DFT results

| Formula | System | Theory | Remark | Core-level Si 2p3/2 binding-energy shift (relative to Si bonded to 4 Br in gaseous SiBr4, after adding the adsorbate-free surface's work function) [eV] |
|---|---|---|---|---|
| clean C54-TiSi2(001) | Si atom (in Br2Si; bonded to 2 Br, and to 2 Si and 2 Ti of the surface) of reacted SiBr4 (split into Br2Si (on Si and Ti) and 2 × Br (on Ti)), coverage = 0.64/nm2 | RPBE ΔSCF on r2SCAN+rVV10 geometries | not checked against measurements; the thin slab distorts; the surface is metastable, as it has a lower form; other products may be lower | -5.54 |